Simulation summary

## a-SiO2 (4.1 OH/nm²), HfCl4 adsorbed on a full inhibitor layer of acetic acid (bound by AcOH + OH* → C2H3O2* + H2O; 3.4 per nm²), less one molecule per cell,, A = 1.45 nm² per cell
optB88-vdW//r2SCAN+rVV10 results
remark: not checked against measurements; one patch of a glass that a learned potential made; the slab has a lower form
molecular E_ads, negative for exothermic adsorption: -1.25 eV

## bare Ru(0001) slab, HfCl4 adsorbed on a full inhibitor layer of pivalic acid (bound by tBuCOOH → C5H9O2* + ½ H2; 3.8 per nm²), less one molecule per cell,, A = 1.57 nm² per cell
r2SCAN+rVV10 results
remark: not checked against measurements; it binds more strongly between the inhibitors
molecular E_ads, negative for exothermic adsorption: -0.55 eV

## amorphous HfO2 with 6.7 OH per nm², methoxo(methyl)bis(methylcyclopentadienyl)hafnium adsorbed on a full inhibitor layer of (dimethylamino)trimethylsilane (bound by SiMe3(NMe2) + H* → SiC3H9* + C2H7N; 2.5 per nm²), less one molecule per cell,, 1.19 nm² cell
rev-vdW-DF2//r2SCAN+rVV10 results
remark: not checked against measurements; one patch of a glass that a learned potential made
molecular E_ads, negative for exothermic adsorption: -0.95 eV

## TiN(111) covered by a complete O layer continuing the N sublattice, with H on one third of the O atoms, MoO2Br2 adsorbed, A = 0.93 nm² per cell
rev-vdW-DF2//r2SCAN+rVV10 results
remark: not checked against measurements; crowded by its periodic images; the adsorbed molecule is an ion
molecular E_ads, negative for exothermic adsorption: -0.99 eV

## amorphous Si3N4 surface with 4.3 NH2 nm⁻² and 4.3 NH nm⁻², (tert-butylimido)tris(dimethylamido)tantalum adsorbed, A = 1.16 nm² per cell
optB88-vdW//r2SCAN+rVV10 results
remark: not checked against measurements; crowded by its periodic images; one patch of a glass that a learned potential made; the slab has a lower form
molecular E_ads, negative for exothermic adsorption: -1.35 eV

## a-TiO2 (4.1 OH/nm²), H2O adsorbed on a full inhibitor layer of ethanol (bound by EtOH + OH* → C2H5O* + H2O; 4.1 per nm²), A = 1.46 nm² per cell
rev-vdW-DF2//r2SCAN+rVV10 results
remark: r2SCAN+rVV10 missed its lab check on layers' densities and losses; one patch of a glass that a learned potential made
molecular E_ads, negative for exothermic adsorption: -0.71 eV

## bare Cu(111) slab, TaCl5 adsorbed on a full inhibitor layer of butanethiol (bound by BuSH → C4H9S* + ½ H2; 6.1 per nm²), less one molecule per cell,, A = 1.48 nm² per cell
optB88-vdW//r2SCAN+rVV10 results
remark: not checked against measurements
molecular E_ads, negative for exothermic adsorption: -0.91 eV

## Cu2O(100) with 5.6 bridging OH per nm² (a model of copper's native oxide), tetrakis(dimethylamido)hafnium adsorbed on a full inhibitor layer of bis(dimethylamino)dimethylsilane (bound by SiMe2(NMe2)2 + H* → SiC4H12N* + C2H7N; 1.4 per nm²), 1.43 nm² cell
r2SCAN+rVV10 results
remark: not checked against measurements
molecular E_ads, negative for exothermic adsorption: -1.03 eV

## bare W(110) slab, methoxo(methyl)bis(methylcyclopentadienyl)hafnium adsorbed on a full inhibitor layer of butanal (bound by butanal → C4H7O* + ½ H2; 4.0 per nm²), less one molecule per cell,, A = 1.48 nm² per cell
optB88-vdW//r2SCAN+rVV10 results
remark: not checked against measurements
molecular E_ads, negative for exothermic adsorption: -1.31 eV

## bare Mo(110) slab, MoOCl4 adsorbed on a full inhibitor layer of acetylacetone (enol) (bound by Hacac → C5H7O2* + ½ H2; 3.3 per nm²), less one molecule per cell,, A = 1.54 nm² per cell
optB88-vdW//r2SCAN+rVV10 results
remark: not checked against measurements
molecular E_ads, negative for exothermic adsorption: -3.58 eV

## a-Al2O3 (7.2 OH/nm²), MoOCl4 adsorbed on a full inhibitor layer of acetylacetone (enol) (bound by Hacac + OH* → C5H7O2* + H2O; 3.6 per nm²), A = 1.11 nm² per cell
r2SCAN+rVV10 results
remark: not checked against measurements; one patch of a glass that a learned potential made; the adsorbed precursor is ionized, so this holds only at about one per cell; the slab has a lower form
molecular E_ads, negative for exothermic adsorption: -0.93 eV